* Na3ScCr2O6 (C2/m): HSE06 sizes of the largest moments within atomic spheres (Cr) 2.49 μB